Task: estimate the RPBE//rev-vdW-DF2 result for the reaction CH2N(CH2)CH2C(CH2)O* → CH2C(CH2)O* + CH2NCH2* on Cu(111) (remark: not checked against measurements).
Answer: surface reaction energy ΔE, each adsorbate in its own cell 0.12 eV

Q: What does r2SCAN meta-GGA give for interstitial Mn in MgO (Fm-3m) (remark: this charge state isn't settled)?
A: The closest manganese–oxygen distance, charge state +2 is 1.80 Å.